Calculated properties

[DFT-PBEsol] Y-doped wurtzite GaN with Y on 4.17% of cation sites, stress-free, one quasi-random Ga46Y2N48 cell (remark: the same calculation in HSE06 missed its lab check): calculated E_gap (counting any defect levels) = 1.92 eV
[ωB97X-D3(BJ)] gaseous MoCl2I, name: dichloroiodomolybdenum: r(Mo-Cl) (center to ligand) = 2.235 angstrom, d(Mo–I) = 2.554 angstrom, θ_Cl-Mo-Cl = 122 deg, θ_Cl-Mo-I = 119 deg
[ωB97M-V//ωB97X-D3(BJ)] gas-phase dissociative ionization e⁻ + ZnMe(NCO) → Zn(NCO) + CH3⁺ + 2 e⁻ (remark: not checked against measurements): thermochemical threshold at 0 K = 13.10 eV
[optB88-vdW//rev-vdW-DF2] Ni₂Si (Pnma, #62), (102) slab, outer planes as cut: Ni2/Ni2/Ni/Ni at depths of 0.0/0.3/0.8/1.2 Å, axes: 5.0 × 3.7 × 7.0 Å (remark: not checked against measurements): work function = 5.07 eV; vs measured: Ni2Si (Pnma): work function 4.94 eV
[harmonic transition-state theory on RPBE//rev-vdW-DF2] AlBr₂I* → AlBr₂* + I* step on the Al-terminated γ-TiAl(110) slab (remark: the saddle is mainly another motion than the bond's breaking): log10(k1/s⁻¹), forward step, T = 200 °C = 11.7, log10(k1/s⁻¹), forward step, T = 300 °C = 11.8, log10(k1/s⁻¹), forward step, T = 400 °C = 11.8, log10 kb (s⁻¹ per site, unit coverages) at 300 °C = 10.6, common logarithm of the reaction probability per molecule striking the surface from the gas at 300 °C = 0.0
[scalar-relativistic r²SCAN] Cd + Xe system (two neutral atoms in free space), lowest electronic state found, positive if the Xe end is positive: dipole moment with the atoms 1.4 Å apart = 4.37 D, dipole moment with the atoms 1.5 Å apart = 4.56 D, dipole moment with the atoms 1.6 Å apart = 4.70 D, dipole moment with the atoms 1.8 Å apart = 4.83 D, dipole moment with the atoms 2 Å apart = 4.66 D, dipole moment with the atoms 2.2 Å apart = 4.23 D
[LAK on r²SCAN geometries] heavily fluorine-doped β-Ga₂O₃ (C2/m) with dopants occupying 2.78% of the oxygen sites (1.6×10²¹ atoms/cm³), periodic array of neutral dopants, site beside 3 Ga (1 of them tetrahedral), at the undoped r2SCAN lattice, site symmetry m, no spin-orbit coupling (remark: the same calculation in HSE06 missed its lab check; another form is close in energy, and other methods may prefer it): calculated change in Eg on adding as many electrons to the undoped host in jellium = -0.009 eV, absorption-edge upshift ΔE (undoped host + jellium, same electron concentration n) = 1.345 eV, optical effective mass of the undoped host with the same number of electrons added in a jellium background = 0.482 m0, unscreened plasma energy Ep of the undoped host with an equal conduction-electron density on a uniform positive background = 2.13 eV
[RPBE//rev-vdW-DF2] Ru–CO bond cleavage in adsorbed Ru(CO), giving Ru* + CO*, on Ru(101̄5) (remark: an earlier saddle may be higher; the top lies below the separated reactants or products): forward activation barrier from the adsorbed reactant = 0.26 eV
[DFT (r2SCAN)] substitutional N at the O site in a-InGaZnO with In:Ga:Zn = 2:1:1, at an O site originally bonded to Ga at 1.83 Å, Ga at 1.84 Å, Zn at 2.03 Å (remark: a learned potential made the glass; not checked against measurements, and a related check on crystals missed; one site in one model): reaction energy for filling the oxygen vacancy with ½N₂ (charge state 0 → -1, Fermi level at the CBM, negative if favorable) = 0.36 eV, reaction energy for filling the oxygen vacancy with ½N₂ (charge state +2 → -1, Fermi level at the CBM, negative if favorable) = 1.53 eV
[CCSD(T)-corrected RPA+rSE//r²SCAN+rVV10] H2S adsorbed on amorphous Si3N4 with 4.3 F and 4.3 NH per nm², coverage 0.86 per nm², intact (remark: not checked against measurements; one small patch, and a learned potential made the glass; the surface is metastable, as it has a lower form): E_slab+ads − E_slab − E_ads,free = -0.38 eV
[B2GP-PLYP-D3(BJ)//ωB97X-D3(BJ)] gas-phase DEA reaction HfCl₂Br + e⁻ → HfClBr⁻ + Cl (remark: not checked against measurements): thermochemical threshold at 0 K = 3.81 eV
[a collision-limit estimate on PBE0-D3(BJ)] gas-phase reaction Cr(CO)5 → Cr(CO)4 + CO (remark: not checked against measurements): log10 of an upper bound on the high-pressure rate constant in s⁻¹ at 200 °C = -0.9, log10 of an upper bound on the high-pressure rate constant in s⁻¹ at 300 °C = 2.5, log10 of an upper bound on the high-pressure rate constant in s⁻¹ at 400 °C = 4.8
[DFT-PBEsol] zinc-blende GeSi, ordered model: on-site IFC of Ge (isotropic) = 12.0 eV/Å²
[scalar-relativistic MP2] Al + As system (two neutral atoms in free space), lowest electronic state found, classical scattering by the repulsive part of the potential, by centre-of-mass energy (remark: not checked against measurements): diffusion cross section at 100 eV = 3.16 Å², diffusion cross section at 300 eV = 1.83 Å², diffusion cross section at 1000 eV = 0.926 Å², diffusion cross section at 3000 eV = 0.426 Å²
[hybrid DFT (HSE06)] gamma-InSe (R3m), interstitial Cu: Cu–Se nearest-neighbour bond length for charge +1 = 2.32 angstrom
[PBEsol on r²SCAN geometries] interstitial Bi impurity in carbon-doped silicon oxide (SiCOH) with 2 CH3 per 3 Si, charge 0, mean over cells (remark: not checked against measurements; the glass is a bond-switching model): effective migration barrier over 10 Å, measured from the lowest site = 1.09 eV
[hybrid DFT (HSE06)] anatase TiO₂, N interstitial migration, path: the lowest for long-range travel, charge +3 (remark: not checked against measurements): barrier height for migration = 1.73 eV, migration volume (positive if pressure raises the barrier) = -0.2 Å3, ∂Em/∂ε_biax in the (001) plane, tensile strain positive = 49 meV/%, (∂Em/∂ε)_min over orientations, uniaxial stress along [100], tension positive = 8 meV/%, largest (most positive) strain coefficient of the migration energy among orientations, under uniaxial tension along [100] = 31 meV/%
[r²SCAN-D4/SMD//B3LYP-D4] H₃O⁺-assisted B–O bond scission by aqueous HF in the BF₂–OSi(OH)₃ cluster model of borosilicate glass, 3 further explicit waters, etchant at 1 mol/L, its parts already together, associative path (remark: this method missed its lab check; the change with temperature is unreliable; rough, as its top isn't a saddle): log10 of the per-bond transition state theory rate in s⁻¹ at 80 °C with 1 M preformed etchant complex = 3.4
[r²SCAN+rVV10] B(NMe2)3 adsorbed on hydroxylated α-Al2O3(0001), with 15.3 bridging OH per nm², coverage 0.73 per nm², intact: min. nonbonded d(C···H), C in adsorbate, H in surface = 2.44 angstrom
[ωB97M-V/SMD//B3LYP-D4] water-induced splitting of the BF₂-OSi(OH)₃ cluster (borosilicate glass model) at its B-O linkage in aqueous medium, 3 further explicit waters, in pure water, associative path (remark: this method missed its lab check; no saddle was found, so a constrained structure stands in for it): electronic energy of transition state 1 (boron–oxygen bond formation) referenced to the infinitely separated reactants = -45.6 kJ/mol
[DFT (r2SCAN)] BP (F-43m), perfect 60° dislocation, Burgers vector 1/2⟨110⟩, line along ⟨110⟩, glide plane (111), core structure: glide set, with a 5/7 ring and a single period, dipole array with cores 16 Å apart (remark: the same calculation in HSE06 missed its lab check; the cell has little or no gap, so it may not be converged; bands overlap or are partly filled): energy of the highest occupied state above the bulk valence band maximum, taken over both cores, for a bulk band gap of 1.42 eV = 0.66 eV, lowest empty electronic level of the two cores, referenced to the bulk Ev (Eg,bulk = 1.42 eV) = 0.72 eV
[B2GP-PLYP-D3(BJ)//ωB97X-D3(BJ)] the gas-phase dissociative electron attachment e⁻ + Se(SiH3)Cl → SeCl⁻ + SiH3 (remark: not checked against measurements): thermochemical threshold at 0 K = 0.61 eV
[r²SCAN+rVV10//rev-vdW-DF2] the reaction AlHI* → AlI* + H* on Cu(111) (remark: this method puts whole depositions too far uphill; an adsorbate has partly split): ΔrE for separately adsorbed species = -0.01 eV
[r²SCAN+rVV10//rev-vdW-DF2] the reaction Ti(N(CH3)2)2Cl2* + H* → Ti(N(CH3)2)Cl2* + HN(CH3)2* on Si-terminated C54-TiSi2(111) (remark: this method puts whole depositions too far uphill): ΔrE for separately adsorbed species = 0.23 eV
[DLPNO-CCSD(T)/CBS//B3LYP-D4 plus ωB97M-V/SMD solvation] SiH₃–NHSiH₃ + HF reaction in water (Si–N cleavage, cluster model of H-rich nitride or polysilazane), 3 further explicit waters, etchant at 1 mol/L, associative path (remark: this method missed its lab check; the change with temperature is unreliable; ωB97M-V's Si-N barriers are far below those from measured etch rates): common logarithm of the transition-state theory (TST) rate per bond per second in 1 molar etchant at 80 °C = 2.1
[DFT (r2SCAN)] In-doped wurtzite AlN with In on 8.33% of cation sites, (0001) film at -2% biaxial strain, one quasi-random Al44In4N48 cell (remark: not checked against measurements): vL along c at constant D = 10.71 km/s
[r²SCAN+rVV10] acetylacetone enol adsorbed on a bare Ta(110) slab, coverage 0.81 per nm², intact: deformation energy of the surface = 0.38 eV, adsorbate deformation energy = 5.11 eV, E_int between the deformed adsorbate and surface = -9.42 eV, ΔEc,nl on adsorption (nonlocal dispersion term) = -0.69 eV
[a collision-limit estimate on ωB97M-V//PBE0-D3(BJ) with Lindemann falloff] gas-phase reaction Al(acac)Cl2 → Al(acac)Cl + Cl, acac: acetylacetonate (remark: not checked against measurements): log10 of the upper limit to the rate constant in s⁻¹ at 300 °C in 100 Pa of N₂ = -30.6
[DFT (r2SCAN)] amorphous InGaZnO4 of low density (5.53 g/cm³), In atom (bonded to 6 O; 2.87 Å from the defect) at interstitial H (charge +1; as a hydroxyl; nearest metals Zn at 2.3 Å, Ga at 2.5 Å, In at 2.6 Å, Zn at 2.8 Å and In at 2.9 Å) (remark: such values missed their lab check, which had only other elements; a learned potential made the glass): ¹¹⁵In quadrupolar coupling constant C_Q = 224 MHz, η (EFG) = 0.61
[DFT (r2SCAN)] La₂O₃ (P3̄m1, #164), A-type structure, in shear on (0001) along [-12-10], other stresses relaxed (remark: the indices depend on the axes' setting, which may be turned 180° about c from the usual one): small-strain shear modulus = 40 GPa
[harmonic transition-state theory on optB88-vdW//rev-vdW-DF2] dissociation of adsorbed Al(CH₃)₂ClI into Al(CH₃)₂I* and Cl* on Al-terminated Al₃Ti(110) (remark: the same calculation in rev-vdW-DF2 missed its lab check on barriers; a lower path, on which other bonds change too, may exist): log10(k1/s⁻¹), forward step, T = 200 °C = 5.1, log10(k1/s⁻¹), forward step, T = 300 °C = 6.5, log10(k1/s⁻¹), forward step, T = 400 °C = 7.5
[optB86b-vdW on r²SCAN geometries] TiN (Fm3̄m, #225), Co diffusion via vacancies, on Ti's site, paired with a vacancy of Ti (remark: not checked against measurements): impurity–vacancy binding energy (positive if attractive) = 0.05 eV